Simulation summary

We ran r2SCAN+rVV10 on the (100) surface of NbNiSi in P4/nmm (8.8 Å thick) and found that its surface energy σ is 3.16 J m-2.
When the (0001) surface of Pd<sub>3</sub>Cu in P6<sub>3</sub>/mmc (8.9 Å thick) is calculated with PBEsol+SOC, the surface energy σ is 1.61 J m-2.